Calculated properties

Indium on the aluminum site (4-fold site) in Ca₂Al₂O₅ (No. 69) (1 out of 8) was studied in optB88-vdW (remark: doubtful: it includes the strain energy of another functional's geometry), where its energy of substitution equals 4.71 eV.
Molybdenum on the mercury site in cinnabar-type HgSe (1 out of 12) was studied in HSE06 (remark: doubtful: it includes the strain energy of another functional's geometry), where its energy of substitution equals 1.35 eV.
S substituting for O (site 2 of 2) in KSrNb2O6 (Cmmm) (1 in 18) was studied in SevenNet-0 (machine-learned potential), where its energy of substitution equals 3.42 eV.
Yttrium on the lanthanum site in LaAl₃O₆ (No. 15) (1 out of 4) was studied in HSE06, where its energy of substitution equals 0.06 eV.
Within OFR2, P substituting for As (next to 4 Ga) in In2Ga2BAs5 (I-4m2) (1 in 25) (remark: doubtful: it includes the strain energy of another functional's geometry) is found to have an energy of substitution of -0.12 eV.
Be substituting for Fe in FeSi2 (P4/mmm) (1 in 8) was studied in r²SCAN, where its energy of substitution equals 1.89 eV.
Germanium on the boron site in LiBC₄N₄ (No. 215) (1 out of 4) was studied in PBEsol, where its energy of substitution equals 4.90 eV.
Cadmium on the indium site in SrPtIn (No. 157) (1 out of 9) was studied in PBEsol, where its energy of substitution equals 0.31 eV.
Carbon on the boron site in Li₂B₂S₅ (No. 63) (1 out of 8) was studied in PET-OMat-S (machine-learned potential), where its energy of substitution equals 2.78 eV.
Zirconium on the tantalum site in TaNb₂Ru₅ (No. 55) (1 out of 4) was studied in r²SCAN, where its energy of substitution equals 0.24 eV.
Sodium on the magnesium site in MgAuCuO₄ (No. 74) (1 out of 4) was studied in r2SCAN+D3(BJ)-ATM+SOC (remark: doubtful: it includes the strain energy of another functional's geometry), where its energy of substitution equals 3.39 eV.
Sn substituting for Al (site 2 of 3) in Sr2AuAg3Al4 (C222) (1 in 12) was studied in r2SCAN+SOC, where its energy of substitution equals -0.24 eV.
Within optPBE-vdW, Y substituting for Hf in HfCuGe2 (P4/nmm) (1 in 8) (remark: doubtful: it includes the strain energy of another functional's geometry) is found to have an energy of substitution of -0.22 eV.
Within PBEsol, carbon on the nitrogen site (next to 3 V and 3 Zr) in Zr₂Ti₂VN₅ (No. 160) (1 out of 20) is found to have an energy of substitution of 1.39 eV.
Within r²SCAN, hydrogen on the oxygen site (site 2 of 5) in Li₄MoO₅ (No. 2) (1 out of 20) is found to have an energy of substitution of 4.00 eV.
Within PBEsol+D3(BJ), antimony at a substitutional site in Te (No. 221) (1 out of 64) (remark: doubtful: it includes the strain energy of another functional's geometry) is found to have an energy of substitution of -0.05 eV.
Platinum on the iron site (next to 8 Fe) in Fe₅Al (No. 12) (1 out of 20) was studied in PBEsol, where its energy of substitution equals 0.04 eV.
Lead on the indium site in InBiO₂ (No. 166) (1 out of 7) was studied in LDA (remark: doubtful), where its energy of substitution equals 1.73 eV.
Within r2SCAN-L, indium on the germanium site (3-fold site) in Hf₂Ge₃SiN₈ (No. 8) (1 out of 6) (remark: doubtful: it includes the strain energy of another functional's geometry) is found to have an energy of substitution of 1.11 eV.
Erbium on the aluminum site in In₃Ga₂AlAs₆ (No. 6) (1 out of 4) was studied in PBEsol, where its energy of substitution equals -0.29 eV.
Tin on the indium site (site 2 of 6) in In₆NP₄As (No. 156) (1 out of 18) was studied in r²SCAN (remark: doubtful), where its energy of substitution equals 0.91 eV.
Manganese on the nickel site in NiAl₂O₄ (No. 141) (1 out of 4) was studied in r²SCAN (remark: doubtful: it includes the strain energy of another functional's geometry), where its energy of substitution equals -1.36 eV.
Hg substituting for Al in MgAl2O4 spinel (Fd-3m) (1 in 16) was studied in PBEsol, where its energy of substitution equals 9.26 eV.
Vanadium on the gallium site in MnGaGe (No. 129) (1 out of 8) was studied in PBEsol (remark: doubtful), where its energy of substitution equals -0.30 eV.
Within PBEsol, tantalum on the vanadium site in hexagonal VB₂ (1 out of 8) is found to have an energy of substitution of 0.47 eV.
Within SOGGA11, Rh substituting for Ga (6-fold site) in β-Ga2O3 (C2/m) (1 in 12) (remark: doubtful: it includes the strain energy of another functional's geometry) is found to have an energy of substitution of 3.02 eV.
Tungsten on the titanium site (13-fold site) in ordered Zr₀.₅Ti₁.₅Ru (No. 123) (1 out of 12) was studied in SCAN (remark: doubtful: it includes the strain energy of another functional's geometry), where its energy of substitution equals 1.09 eV.
As substituting for Sn in rutile SnO2 (P42/mnm) (1 in 8) was studied in SevenNet-l3i5 (machine-learned potential), where its energy of substitution equals 2.47 eV.
Within HSE06, molybdenum on the vanadium site in VCrB₂ (No. 38) (1 out of 7) is found to have an energy of substitution of 1.24 eV.
Within r2SCAN+D3(BJ)-ATM, Zn substituting for N in CuBC4N4 (P-43m) (1 in 16) is found to have an energy of substitution of 5.32 eV.
Within LDA, Zn substituting for Al in a sheet of AlCl3 (1 in 8) (remark: doubtful: it includes the strain energy of another functional's geometry) is found to have an energy of substitution of 3.98 eV.
As substituting for Se in Mg3CdSe4 (P-43m) (1 in 16) was studied in LDA (remark: doubtful: it includes the strain energy of another functional's geometry), where its energy of substitution equals 2.72 eV.